Computed values

r2SCAN+U run on Mg2CoMo2O5 in C2/m, #12 finished: mass density = 6.20 g/cm^3, energy above the convex hull of competing phases = 428 meV per atom, density of states at the Fermi level = 0.08 per eV per atom
HSE run on Nb2SeSCl2 in P3m1, #156 finished: theoretical band gap = 1.1 eV
a calculation of effective masses (r2SCAN on HSE06's structure, without spin-orbit coupling) run on Li2SiN2 in P-3m1, #164 finished: minimum eigenvalue of the hole effective-mass tensor = 0.41 m0, m_h* along the heaviest direction = 2.30 m0, DOS effective mass m_d* for holes = 3.26 m0, energy separation to the next band at the valence band maximum = 0.18 eV, minimum VB1–VB2 splitting over states near the VBM = 0.01 eV
r2SCAN+rVV10 run on LuCu2Si2 in I4/mmm, #139 finished: mass density = 7.99 g/cm^3, energy above the convex hull of competing phases = -78 meV per atom, energy of cohesion = 5.09 eV atom⁻¹, density of states at the Fermi level = 0.19 per eV per atom
r2SCAN, of the electrons alone, at long wavelengths run on TlInBr2 in Fm-3m finished: birefringence δ = 0.000, refractive index n = 2.528
r²SCAN run on purple plague (AuAl2) finished: magnetic moment = 0.0 μ_B/atom
r2SCAN+rVV10 run on LiGe2P2 in R-3m finished: mean atomic volume = 18 Å³ per atom
r²SCAN run on NaMgBO3 in C2/m finished: electronic part of the relative permittivity (ε_el) = 2.60, lowest optical phonon frequency = 76 cm-1, ω_max(Γ) with LO–TO splitting = 1418 cm-1, dielectric factor 1/ε∞ − 1/ε0 in the Fröhlich coupling = 0.259
r²SCAN run on Sc2HfSnB in P4/mmm, #123 finished: mean atomic volume = 20 Å³ per atom
HSE run on CsAgZrS3 in Cmcm, #63 finished: theoretical smallest direct band-gap energy E_g,dir = 1.64 eV
r²SCAN run on PtAuPbBi in P3m1 finished: phonon-limited electrical resistivity at room temperature in the lowest-resistivity direction = 14.58 μΩ-cm, ratio of the resistivity along the least conductive direction to that along the most conductive = 1.70, Ziman resistivity ρ_e-ph at T = 77 K (r²SCAN) = 3.88 μΩ-cm, r2SCAN phonon-limited TCR at room temperature = 0.34 % per K, Drude relaxation time at room temperature (r2SCAN) = 7.0 fs, r2SCAN plasma frequency = 6.43 eV
r2SCAN+U run on La2FeAlO6 in R-3 finished: magnetic moment = 0.0 μ_B/atom